DFT results

[r2SCAN] Y7Pd2Te2 (Imm2, No. 44): states at Fermi level with spin-orbit coupling = 0.73 per eV per atom
[r2SCAN] YPt2Al3 (P6/mmm, No. 191): states at Fermi level with spin-orbit coupling = 0.33 per eV per atom, cohesive energy with spin-orbit coupling = 5.29 eV/atom
[r2SCAN] Ag3Au4Ga2 (C2/m, No. 12): states at Fermi level with spin-orbit coupling = 0.26 per eV per atom
[r2SCAN+rVV10] WMoTe2S2 (P-6m2, No. 187): states at Fermi level with spin-orbit coupling = 0.07 per eV per atom
[r2SCAN] Y3Pd2PtSn3 (P-62m, No. 189): states at Fermi level with spin-orbit coupling = 0.33 per eV per atom
[r2SCAN+rVV10] Ag7SnTe6 (R3): states at Fermi level with spin-orbit coupling = 0.40 per eV per atom
[r2SCAN] Sc5IrGa2 (I4/mcm): states at Fermi level with spin-orbit coupling = 0.60 per eV per atom
[r2SCAN] Zr5Co4Pt (P4/mmm, No. 123): states at Fermi level with spin-orbit coupling = 0.73 per eV per atom, cohesive energy with spin-orbit coupling = 5.61 eV/atom
[r2SCAN] La2RuIr3Si4 (P-4m2, No. 115): states at Fermi level with spin-orbit coupling = 0.48 per eV per atom, cohesive energy with spin-orbit coupling = 6.21 eV/atom
[r2SCAN] Hf6CoIn2 (P-62m): states at Fermi level with spin-orbit coupling = 0.98 per eV per atom
[r2SCAN+rVV10] MgSn3Se4 (R-3m, No. 166): states at Fermi level with spin-orbit coupling = 0.014 per eV per atom
[r2SCAN] La3Pt8Zn (R3m, No. 160): states at Fermi level with spin-orbit coupling = 0.43 per eV per atom, cohesive energy with spin-orbit coupling = 5.51 eV/atom
[r2SCAN] Ti5Ga2Sn2 (P21/c, No. 14): states at Fermi level with spin-orbit coupling = 0.65 per eV per atom
[r2SCAN+rVV10] Ba7SrPt3 (Cm, No. 8): states at Fermi level with spin-orbit coupling = 0.55 per eV per atom
[r2SCAN] WNi12Sn3 (P4/mmm, No. 123): states at Fermi level with spin-orbit coupling = 0.64 per eV per atom
[r2SCAN] Mn2Pd3Au3 (Immm, No. 71): states at Fermi level with spin-orbit coupling = 0.26 per eV per atom
[r2SCAN+rVV10] PdUSe6 (P-1, No. 2): states at Fermi level with spin-orbit coupling = 0.50 per eV per atom
[r2SCAN] Sr2AgOsO6 (P-1): states at Fermi level with spin-orbit coupling = 0.35 per eV per atom
[r2SCAN] YCo2Sb2 (I4/mmm, No. 139): states at Fermi level with spin-orbit coupling = 0.37 per eV per atom
[r2SCAN] Hf3Cu5 (P4/mmm, No. 123): states at Fermi level with spin-orbit coupling = 0.38 per eV per atom, cohesive energy with spin-orbit coupling = 4.82 eV/atom
[r2SCAN] HfPtZn (Cmcm, No. 63): states at Fermi level with spin-orbit coupling = 0.38 per eV per atom, cohesive energy with spin-orbit coupling = 5.12 eV/atom
[r2SCAN] CoNiIr4 (Cmc21, No. 36): states at Fermi level with spin-orbit coupling = 1.10 per eV per atom, cohesive energy with spin-orbit coupling = 5.76 eV/atom
[r2SCAN] Zr3Sn (Pmmn, No. 59): states at Fermi level with spin-orbit coupling = 0.76 per eV per atom
[r2SCAN] Sr8PtAu2 (C2/m, No. 12): states at Fermi level with spin-orbit coupling = 0.64 per eV per atom
[r2SCAN] Sc5AuAl4 (P4/mmm, No. 123): states at Fermi level with spin-orbit coupling = 0.49 per eV per atom
[r2SCAN] YAu11Ga (C2/m): states at Fermi level with spin-orbit coupling = 0.32 per eV per atom
[r2SCAN] Pt2Au3 (R-3m, No. 166): states at Fermi level with spin-orbit coupling = 0.57 per eV per atom
[r2SCAN] Hf6IrN4 (Cmcm, No. 63): states at Fermi level with spin-orbit coupling = 0.33 per eV per atom, cohesive energy with spin-orbit coupling = 7.21 eV/atom
[r2SCAN] Ca2RuIr3Ga4 (P-4m2, No. 115): states at Fermi level with spin-orbit coupling = 0.47 per eV per atom
[r2SCAN] LaRh2Sn (Pmmn, No. 59): states at Fermi level with spin-orbit coupling = 0.51 per eV per atom
[r2SCAN] CuTa4S8 (F-43m, No. 216): states at Fermi level with spin-orbit coupling = 0.52 per eV per atom, cohesive energy with spin-orbit coupling = 5.50 eV/atom
[r2SCAN] Zr5BiAs2 (I4/mcm, No. 140): states at Fermi level with spin-orbit coupling = 0.50 per eV per atom